{"compound": "Zr2VIn", "space_group": "P4/mmm", "method": "r²SCAN", "DOS near E_F (about ±0.2 eV) [states/eV per atom]": 1.117, "average band velocity magnitude at E_F [10⁵ m/s]": 2.675, "intraband plasma frequency ω_p (isotropic average) [eV]": 3.501, "ω_p (basal plane) [eV]": 4.065, "intraband plasma energy for polarisation parallel to the c axis [eV]": 1.929, "⟨ρλ⟩ (orientational average) [10⁻¹⁶ Ω m²]": 12.67}